First-principles data

optB88-vdW gives beta-diniobium carbide a DOS near EF (about ±0.4 eV) of 0.527 states/eV per atom.
SevenNet-0 (machine-learned potential) predicts that BiGaO3 (space group Pnma, No. 62) has an isotropic shear modulus μ (Hill approximation) of 63.06 GPa, a VRH Young's modulus of 166.8 GPa, a Poisson's ratio νH in the Hill approximation of 0.323, a polycrystalline longitudinal sound velocity of 5.181 km/s, an aggregate shear-wave velocity VS of 2.649 km/s and a θD from elastic constants of 385.1 K.
PBEsol predicts that Ru2NiCu5 (space group P3m1, No. 156) has a bulk elastic modulus of 208 GPa.
r2SCAN+SOC predicts that the (100) Co4Ni5 surface (space group I4/mmm, No. 139) (thickness t = 7.4 Å) has a work function φ of 4.49 eV.
r2SCAN+SOC predicts that the neutral Ar interstitial (Ar_i) in Mg15Sb (space group P-6m2, No. 187) (Sb-rich limit, 48-atom supercell) (remark: doubtful: it includes the strain energy of another functional's geometry) has a formation enthalpy of 4.64 eV.
r2SCAN gives the (001) rubidium ozonide surface (space group P2_1/c, No. 14) (thickness t = 11.2 Å) (remark: doubtful: it includes the strain energy of another functional's geometry) a surface energy γ of 0.14 J/m^2.
PET-OMat-S+D3(BJ) (machine-learned potential) gives a sheet of Hf4ZrS4Se6 (space group Cm) (1 layer) a cleavage energy of 0.41 J/m^2.
r2SCAN predicts that a (11-20) film of CuFeSb (about 8 Å thick, with Au for the outermost Cu) has a DOS near EF (about ±0.2 eV) of 0.470 states/eV per atom, a spin polarization around the Fermi energy of -14.16 % and a maximum spin magnetic moment on a single atom of 3.087 μ_B.
PET-OMat-S (machine-learned potential) gives CsCaMnCl6 (space group C2) a heat of formation of -1.89 eV per atom.
PET-OMat-S (machine-learned potential) gives Rh substituting for Co in La5CoSn (space group P4/mmm) (1 in 4) a substitution energy E_sub of -1.30 eV.
PBEsol predicts that a (10-10) film of CoPd (about 9 Å thick ({211} on the underlying cubic axes)) has a DOS near EF (about ±0.2 eV) of 1.282 states/eV per atom, a spin polarization around the Fermi energy of -50.47 % and a maximum spin magnetic moment on a single atom of 1.960 μ_B.
HSE06 gives the (100) BaAgBiS3 surface (space group P2_1/m, No. 11) (thickness t = 8.2 Å) an average nearest-neighbor distance ⟨dNN⟩ of 2.630 angstrom, an extent of the slab's atomic coordinates along the surface normal of 7.447 angstrom and a shortest interatomic contact of 2.428 angstrom.
TM predicts that a Mg substitutional on In (MgIn) (site 1 of 2) in ZnIn2GeO6 (space group R3, No. 146) (substituted fraction x = 1/8) has a theoretical largest Eg near the Fermi energy of 1.802 eV and a theoretical electronic gap between occupied and empty levels of 0.000 eV.
HSE06 gives rock-salt AlP (space group Fm-3m) (remark: doubtful) a DOS near EF (about ±0.4 eV) of 0.220 states/eV per atom.
r2SCAN predicts that TaCoCuAl (space group F-43m, No. 216) has a heat of formation of -0.25 eV per atom.
PBEsol predicts that a free-standing 2D crystal of Zr3TiS4Se4 has an average nearest-neighbor distance ⟨dNN⟩ of 2.519 angstrom, a vertical distance between the top and bottom atoms of 3.072 angstrom, an a of 7.253 angstrom, a mean nearest-neighbour (NN) distance of titanium for a coordination number of 6 of 2.503 angstrom and a mean nearest-neighbour (NN) distance of zirconium for a coordination number of 6 of 2.603 angstrom.
GAM gives a Re substitutional on Co (ReCo) in Co2AlSi2 (space group P-3m1, No. 164) (substituted fraction x = 1/12) a DOS near EF (about ±0.4 eV) of 0.411 states/eV per atom.
r2SCAN+SOC predicts that Hf6PdIn2 (space group P-62m, No. 189) has a DOS near EF (about ±0.4 eV) of 0.855 states/eV per atom.
PBEsol gives the (11-20) KTl surface (space group P6_3/mmc, No. 194) (thickness t = 10.7 Å) a work function φ of 2.52 eV.
r2SCAN+D4+SOC gives Rb3K2CuAsP (space group R3m, No. 160) a heat of formation of -0.38 eV per atom.
LDA gives a neutral Sn-on-Ta antisite defect (SnTa) in TaSnS2Se2 (space group P-3m1, No. 164) (cell size N_atoms = 24) a DOS near EF (about ±0.4 eV) of 0.262 states/eV per atom.
r2SCAN+D3(BJ) gives SrRhZnIn (space group R3m, No. 160) a DOS near EF (about ±0.2 eV) of 0.664 states/eV per atom and a Fermi-surface average of vF of 3.555 10⁵ m/s.
rVV10 gives a free-standing 2D crystal of ZrSnS3Se (space group Pmn2_1, No. 31) (number of layers: 5) a cleavage energy of 0.38 J/m^2.
MACE-MPA-0+D3(BJ) (machine-learned potential) gives La3ScN2O3 (space group Cm) a mean atomic volume of 17.3 Å³/atom.
HISS+SOC predicts that the (010) Cs2Al2P2S surface (space group C2/m, No. 12) (thickness t = 9.9 Å) has a theoretical minimum direct band gap of 2.616 eV.
r2SCAN gives the (10-10) Ca2LaGa6 surface (space group P6/mmm, No. 191) (thickness t = 19.1 Å) a work function φ of 4.08 eV.
HSE06 gives the neutral H interstitial (H_i) in Cs2LiPO4 (space group Cmc2_1, No. 36) (cell size N_atoms = 32) a total magnetic moment per cell of 1 μ_B.
r2SCAN gives a Si substitutional on O (SiO) in ilmenite cadmium metastannate (substituted fraction x = 1/24) a theoretical largest Eg near the Fermi energy of 1.363 eV and a theoretical electronic gap between occupied and empty levels of 0.595 eV. In experiments on undoped CdSnO3 (ilmenite, R-3), the band gap is 3.07 eV.
r2SCAN gives the (110) AgBSe2 surface (space group I-42d, No. 122) (thickness t = 6.0 Å) an electron affinity χ of 3.74 eV.
OFR2 gives the (100) Mg2Rh2Si surface (space group P4/mbm, No. 127) (thickness t = 12.1 Å) a work function φ of 3.74 eV.
HISS gives a (010) slab of MnIr5 (thickness of about 11 Å, with substitution of the outermost Ir by Pt) (remark: doubtful) a work function φ of 5.37 eV.
PBEsol gives the (001) surface of SnN2 (space group Pa-3) (5.1 Å film) a surface energy γ of 1.48 J/m^2.